Crystal & Space group & System & Method & Remark & E_ads per H atom (vs. ½ H2, negative = exothermic, ZPE excluded) [eV] \\
\hline
MoSi2 (molybdenum disilicide) & I4/mmm, no. 139 & freestanding (101) thin film (t = 1.19 nm), atomic layers: 12, termination: Si on Mo (both surfaces), as-cut outer layer spacing: 0.99 Å, adsorbate: H (ordered, top surface), coverage: 7.4 atoms/nm² & PBEsol on rescaled r2SCAN geometries & not checked against measurements & -0.64 \\